Simulation summary

| compound | case | functional | remark | result |
|---|---|---|---|---|
| clean cubic TaN(100) in a distorted geometry | C atom (bonded to N and 3 C; one of 2 alike) of intact adsorbed W(NtBu)2(NMe2)2, surface coverage 0.65 nm⁻² | r²SCAN+rVV10 | the thin slab distorts; the surface is metastable, as it has a lower form; at best metastable, as a reacted form is lower; a bond of the surface opens | bond length C-N 1.44 Å; bond length C-C 1.54 Å; height above the adsorbate-free surface's top heavy atom 5.1 Å |
| non-crystalline Ta$_2$O$_5$ carrying 4.7 OH per nm² of surface | C atom (in C8H20N2OTa; bonded to N and 3 C) of the adsorbed product of the step O-Ta(NtBu)(NEt2)2* + H2O → O-Ta(NtBu)(NEt2)(OH)* + HNEt2 (earlier: Ta(NtBu)(NEt2)3 binds at O-H and loses NEt2 as HNEt2), surface coverage 0.79 nm⁻² | r²SCAN+rVV10 | one small patch, and a learned potential made the glass; the surface is metastable, as it has a lower form; the product may have lower forms | bond length C-N 1.44 Å; bond length C-C 1.53 Å; height above the adsorbate-free surface's top heavy atom 0.0 Å |
| β-Si3N4(0001) with 6.0 NH2 and 6.0 NH per nm² | C atom (in a molecule with no bond to the surface; bonded to N and 3 C; one of 2 alike) of intact adsorbed SiH2(NHtBu)2, coverage 0.67 per nm² | r²SCAN+rVV10 | - | bond length C-N 1.47 Å; shortest bond length C-C 1.52 Å; longest bond length C-C 1.53 Å; height above the adsorbate-free surface's top heavy atom 3.5 Å |